* amorphous Ga2O3, O atom (neighbours Ga at 1.83 Å (which has 4 O), Ga at 1.91 Å (5 O), Ga at 1.94 Å (5 O)), defect-free, quenched sample 3, 1 eV broadening, energy scale calibrated to ZnO's measured peak: LAK with a full core hole on r²SCAN geometries (remark: not checked against measurements; a learned potential made the glass) X-ray absorption cross-section σ at O K-edge peak 1 of 3 1.31 Mb, oxygen K-edge photoabsorption cross section at peak 2 of 3 0.69 Mb, maximum cross-section of the 3rd of 3 peaks in the O K-edge absorption spectrum 0.84 Mb
* amorphous phase of In-Ga-Zn-O with 1:3:2 cation stoichiometry, O atom (neighbours Ga at 1.87 Å (which has 4 O), In at 2.08 Å (5 O), In at 2.48 Å (6 O)), defect-free, quenched sample 1, 1 eV broadening, energy scale calibrated to ZnO's measured peak: r²SCAN with a full core hole (remark: not checked against measurements; a learned potential made the glass) X-ray absorption cross-section σ at O K-edge peak 1 of 2 1.05 Mb, oxygen K-edge photoabsorption cross section at peak 2 of 2 0.65 Mb
* amorphous phase of In-Ga-Zn-O with 2:1:1 cation stoichiometry, O atom (neighbours Ga at 1.82 Å (which has 4 O), In at 2.23 Å (6 O), In at 2.24 Å (5 O), Zn at 2.44 Å (5 O)), defect-free, quenched sample 2, 1 eV broadening, energy scale calibrated to ZnO's measured peak: LAK with a full core hole on r²SCAN geometries (remark: not checked against measurements; a learned potential made the glass) X-ray absorption cross-section σ at O K-edge peak 1 of 2 1.04 Mb, oxygen K-edge photoabsorption cross section at peak 2 of 2 0.70 Mb
* a-InGaZnO4 (low density, 5.24 g/cc), O atom (neighbours Ga at 1.83 Å (which has 4 O), Zn at 1.91 Å (3 O), In at 2.14 Å (6 O)), defect-free, quenched sample 3, 1 eV broadening, energy scale calibrated to ZnO's measured peak: r²SCAN with a full core hole (remark: not checked against measurements; a learned potential made the glass) X-ray absorption cross-section σ at O K-edge peak 1 of 2 1.12 Mb, oxygen K-edge photoabsorption cross section at peak 2 of 2 0.77 Mb
* amorphous phase of In-Ga-Zn-O with 4:2:3 cation stoichiometry, O atom (neighbours In at 2.10 Å (which has 5 O), Zn at 2.13 Å (4 O), In at 2.13 Å (6 O), In at 2.17 Å (5 O)), defect-free, quenched sample 3, 1 eV broadening, energy scale calibrated to ZnO's measured peak: r²SCAN with half a core hole (remark: not checked against measurements; a learned potential made the glass) X-ray absorption cross-section σ at O K-edge peak 1 of 3 1.00 Mb, oxygen K-edge photoabsorption cross section at peak 2 of 3 1.02 Mb, maximum cross-section of the 3rd of 3 peaks in the O K-edge absorption spectrum 0.55 Mb
* amorphous In-Ga-Zn oxide (In:Ga:Zn = 3:1:1), O atom (neighbours In at 2.10 Å (which has 5 O), In at 2.12 Å (6 O), In at 2.12 Å (5 O); 2.23 Å from the defect) at an O vacancy (charge +2; the missing O was bonded to 3 In; nearest metals In at 2.2 Å, In at 2.2 Å, In at 2.7 Å, In at 3.4 Å and In at 3.6 Å), 1 eV broadening, energy scale calibrated to ZnO's measured peak: r²SCAN with half a core hole (remark: not checked against measurements; a learned potential made the glass; includes a lasting rearrangement of the glass) X-ray absorption cross-section σ at O K-edge peak 1 of 3 1.38 Mb, oxygen K-edge photoabsorption cross section at peak 2 of 3 0.78 Mb, maximum cross-section of the 3rd of 3 peaks in the O K-edge absorption spectrum 0.72 Mb
* amorphous In-Ga-Zn oxide (In:Ga:Zn = 1:1:4), O atom (neighbours Ga at 1.86 Å (which has 4 O), Ga at 1.91 Å (4 O), Zn at 2.06 Å (4 O)), defect-free, quenched sample 3, 1 eV broadening, energy scale calibrated to ZnO's measured peak: r²SCAN with a full core hole (remark: not checked against measurements; a learned potential made the glass) X-ray absorption cross-section σ at O K-edge peak 1 of 2 1.08 Mb, oxygen K-edge photoabsorption cross section at peak 2 of 2 1.29 Mb
* amorphous phase of In-Ga-Zn-O with 2:2:1 cation stoichiometry, O atom (neighbours Ga at 1.84 Å (which has 4 O), In at 2.17 Å (6 O), In at 2.22 Å (6 O)), defect-free, quenched sample 3, 1 eV broadening, energy scale calibrated to ZnO's measured peak: r²SCAN with half a core hole (remark: not checked against measurements; a learned potential made the glass) X-ray absorption cross-section σ at O K-edge peak 1 of 3 1.11 Mb, oxygen K-edge photoabsorption cross section at peak 2 of 3 0.97 Mb, maximum cross-section of the 3rd of 3 peaks in the O K-edge absorption spectrum 1.06 Mb